## Sr4ScV3O12 (space group I4/mmm)
r2SCAN+U results
average Sr Bader charge: 1.63 e
average Sc Bader charge: 2.06 e
average V Bader charge: 2.28 e
average O Bader charge: -1.29 e

## CmSI (space group R-3m, #166)
r2SCAN+rVV10 results
mean net Bader charge per curium atom: 1.84 e
average S Bader charge: -1.21 e
average I Bader charge: -0.63 e

## Ca2MgZn2 (space group Cmmm, #65)
r2SCAN results
average Ca Bader charge: 1.31 e
average Mg Bader charge: -0.05 e
average Zn Bader charge: -1.28 e

## C10H10B2N4 (space group P2_1/m, #11)
r2SCAN+rVV10 results
average C Bader charge: 0.15 e
average H Bader charge: -0.15 e
average B Bader charge: 2.06 e
average N Bader charge: -1.02 e

## NpBr4 (space group C2/m, #12)
r2SCAN+rVV10 results
average Np Bader charge: 2.13 e
average Br Bader charge: -0.53 e

## Rb2PtH4 (space group P4_2/mnm, #136)
r2SCAN results
average Rb Bader charge: 0.82 e
average Pt Bader charge: -0.24 e
average H Bader charge: -0.35 e

## Tl2Sc2US6 (space group C2/m, #12)
r2SCAN+rVV10 results
average Tl Bader charge: 0.65 e
average Sc Bader charge: 1.87 e
average U Bader charge: 2.11 e
average S Bader charge: -1.19 e

## La2AgAu4Ga3 (space group P-4m2, #115)
r2SCAN results
average La Bader charge: 1.68 e
average Ag Bader charge: -0.14 e
average Au Bader charge: -1.03 e
average Ga Bader charge: 0.31 e